DFT results

r²SCAN+rVV10 shifted to the HSE06 gap run on C10H14N3NaO5S [P-1, No. 2] finished: calculated absorption onset energy minus bandgap = 0.04 eV, direct optical absorption onset E_onset at 10 μm⁻¹ = 3.51 eV, direct contribution to the absorption coefficient at 589 nm = 0.00 per μm, maximum theoretical PV efficiency for a 0.5-micrometer-thick absorber (direct absorption only) = 1.2 %
r2SCAN run on sinoite (Si2ON2) finished: number of 3p electrons per silicon atom in filled states = 1.0, centroid of the occupied Si 3p PDOS (E_VBM = 0) = -5.08 eV, number of 2p electrons per oxygen atom in filled states = 5.2, centroid of the occupied O 2p PDOS (E_VBM = 0) = -3.97 eV, number of 2p electrons per nitrogen atom in filled states = 4.6, centroid of the occupied N 2p PDOS (E_VBM = 0) = -3.52 eV